First-principles data

crystal & system & method & remark & removal energy (at the easiest site found, with any ligands taken from the surface) [eV] \\
\hline
diamond(111), with one H on each top C atom, after adsorbing 9.1 O per nm² & removal of one surface atom as CO2(g), A = 0.88 nm² per surface cell & RPBE//r2SCAN+rVV10 & not checked against measurements; an upper bound & 2.73 \\
Ge(100)-(2×1), with one H on each dimer atom, after adsorbing 1.6 O per nm² & removal of one surface atom as GeH(g), 1.28 nm² cell & HSE06//r2SCAN+rVV10 & not checked against measurements; a rebuilt layer, which a real surface needn't reach; an upper bound & 4.97 \\
initially unpassivated silicon (111), 2×2 adatom model with rest atoms, after adsorbing 3.9 bromine atoms per nm² & removal of one surface atom as SiBr4(g), A = 1.53 nm² per surface cell & HSE06//r2SCAN+rVV10 & not checked against measurements; an upper bound & 4.94 \\
fluorinated m-HfO$_{2}$(001) [7.6 bridging F nm⁻², 1.9 O nm⁻² → 2 F each] & removal of one surface atom as HfF4(g), A = 1.05 nm² per surface cell & RPBE//r2SCAN+rVV10 & not checked against measurements; a rebuilt layer, which a real surface needn't reach; an upper bound; the starting surface has a lower form & 2.28 \\
F/Au(100) with 3.0 F atoms nm⁻² adsorbed on the originally clean surface & removal of one surface atom as AuF(g), A = 1.34 nm² per surface cell & rev-vdW-DF2//r2SCAN+rVV10 & not checked against measurements; an upper bound & 3.49 \\
4H-SiC(0001), with one H on each top Si atom, after replacing 6.1 H per nm² by Br & removal of one surface atom as SiBr4(g), 0.98 nm² cell & RPBE//r2SCAN+rVV10 & not checked against measurements; an upper bound; on the hexagonally stacked one of this polytype's two terraces & 6.03 \\
H/Ru(10$\bar{1}$0) with 13.1 H atoms nm⁻² adsorbed on the originally clean surface & removal of one surface atom as Ru(g), A = 0.92 nm² per surface cell & rev-vdW-DF2//r2SCAN+rVV10 & not checked against measurements; an upper bound; r2SCAN+rVV10's magnetism here may be an artefact & 8.34 \\
β-Si$_{3}$N$_{4}$(0001) (F: 6.0 nm⁻², NH: 6.0 nm⁻²) plus 5.3 adsorbed HF per nm² & removal of one surface atom as NH3(g), A = 1.50 nm² per surface cell & rev-vdW-DF2//r2SCAN+rVV10 & not checked against measurements; a rebuilt layer, which a real surface needn't reach; an upper bound & 0.72 \\
asymmetric-dimer Si$_{0.5}$Ge$_{0.5}$(100)-p(2×2) dosed from the pristine state to 6.5 adsorbed Cl per nm² & removal of one surface atom as SiCl4(g), A = 1.23 nm² per surface cell & HSE06//r2SCAN+rVV10 & not checked against measurements; an upper bound; one random arrangement of the alloy & 2.82 \\
initially unpassivated GaAs(110) with fluorine adsorbed to an areal density of 1.5 atoms/nm² & removal of one surface atom as GaF(g), A = 1.35 nm² per surface cell & RPBE//r2SCAN+rVV10 & not checked against measurements; a rebuilt layer, which a real surface needn't reach; an upper bound & 1.22 \\
O/Rh(111) with 8.0 O atoms nm⁻² adsorbed on the originally clean surface & removal of one surface atom as RhO2(g), A = 0.75 nm² per surface cell & RPBE//r2SCAN+rVV10 & not checked against measurements; an upper bound; r2SCAN+rVV10's magnetism here may be an artefact & 3.98 \\
I/Al(111) with 7.3 I atoms nm⁻² adsorbed on the originally clean surface & removal of one surface atom as AlI(g), A = 0.83 nm² per surface cell & rev-vdW-DF2//r2SCAN+rVV10 & not checked against measurements; a rebuilt layer, which a real surface needn't reach; an upper bound & 2.01 \\
initially bare Ir(100), after adsorbing 10.2 F per nm² & removal of one surface atom as Ir(g), 1.18 nm² cell & RPBE//r2SCAN+rVV10 & not checked against measurements; an upper bound & 6.09 \\